Q: What does PBEsol+D3(BJ) give for CSe2 (P42/mnm) (at 1 GPa) (remark: doubtful: it includes the strain energy of another functional's geometry)?
A: The enthalpy with the R-3c phase taken as zero is 18.68 meV per atom.